First-principles data

According to DFT (r2SCAN), the cubic AuMgSb (110) surface (F-43m, #216) (11.4 Å thick) has a mean distance to the nearest neighbour of 2.743 Å, a distance between the film's outermost nuclei of 9.563 Å and a shortest distance between two atoms of 2.619 Å.

According to DFT (PBEsol), tungsten replacing iron (next to 4 Fe and 4 Ga) in D03 Fe<sub>3</sub>Ga (1-in-24 replacement) has a density of states within about 0.4 eV of the Fermi level of 0.969 states/eV per atom, a spin polarisation near the Fermi level of -22.59 %, a net spin moment of the cell of 44.37 μB and a largest spin moment on one atom of 2.414 μB.

According to HSE12s, a neutral cobalt monovacancy in tetragonal CoMnPd<sub>6</sub> (P4/mmm, #123) (32-atom supercell) has a largest spin moment on one atom of 4.571 μB.

According to DFT (PBEsol), the full-Heusler GeMn<sub>2</sub>Ti (110) surface (4.1 Å thick) (remark: doubtful) has a density of states within about 0.2 eV of the Fermi level of 0.713 states/eV per atom, a spin polarisation near the Fermi level of -28.42 % and a largest spin moment on one atom of 2.023 μB.

At the r²SCAN+D3(BJ) level, Ir5InGa4 (P4/mmm) shows a density of states within about 0.2 eV of the Fermi level of 0.246 states/eV per atom.

According to DFT (LDA), a neutral Ag vacancy in CaAgZnSi2 (I-4m2) (25-atom cell) has a density of states within about 0.4 eV of the Fermi level of 0.239 states/eV per atom.

At the DFT (PBEsol) level, tin replacing iron (next to 8 Fe) in cubic Fe<sub>11</sub>Si<sub>5</sub> (Pm-3m, #221) (4.55% Sn doping) shows a density of states within about 0.4 eV of the Fermi level of 0.715 states/eV per atom, a spin polarisation near the Fermi level of 35.07 %, a net spin moment of the cell of 20.12 μB and a largest spin moment on one atom of 2.581 μB.

At the vdW-DF3-opt1 level, arsenic replacing phosphorus in rhombohedral CaO<sub>8</sub>P<sub>2</sub>Sr<sub>2</sub> (R-3m, #166) (1-in-8 replacement) shows a substitution energy of 4.7 eV.

At the OFR2 level, rhombohedral AuIn<sub>4</sub>Sb (R-3m, #166) shows a density of states within about 0.2 eV of the Fermi level of 0.422 states/eV per atom.

At the EAM (force field) level, trigonal Co<sub>2</sub>Cu<sub>3</sub>Ni (P3m1, #156) shows an elastic constant C44 of 46.07 GPa, a Poisson's ratio (Hill average) of 0.313, a longitudinal speed of sound in a polycrystal of 5.008 km/s, a transverse speed of sound in a polycrystal of 2.614 km/s and an elastic Debye temperature of 385.7 K.

According to DFT (PBEsol), tetragonal Al<sub>3</sub>BaZn (I4mm, #107) has a density of states within about 0.4 eV of the Fermi level of 0.339 states/eV per atom.

According to WC, tantalum replacing zirconium in tetragonal BiScZr (I4/mmm, #139) (1-in-10 replacement) (remark: doubtful: it includes the strain energy of another functional's geometry) has a substitution energy of 0.9 eV.

At the r²SCAN+rVV10 level, neutral lithium at an interstitial site in monoclinic As<sub>5</sub>GaIn<sub>5</sub>Sb (Cm, #8) (36-atom host supercell, chemical potentials taken from the elemental phases) (remark: doubtful: it includes the strain energy of another functional's geometry) shows a formation energy of -0.3 eV.

At the DFT (PBEsol) level, gallium replacing zinc in orthorhombic ordered Mg<sub>0.5</sub>Zn<sub>0.5</sub>S (Pmc2<sub>1</sub>, #26) (1-in-8 replacement) shows a calculated widest gap near the Fermi level of 2.055 eV and a calculated gap between filled and empty levels of 0.000 eV.

At the DFT (LDA) level, a two-dimensional (2D) nanosheet of GeBiSbTe4 (#12) (2 monolayers) shows an electron affinity of 4.5 eV.

According to MS0, the tetragonal HfO<sub>6</sub>ScTa (100) surface (P4<sub>2</sub>nm, #102) (9.6 Å thick) (remark: doubtful: it includes the strain energy of another functional's geometry) has a surface energy of 1.2 J/m².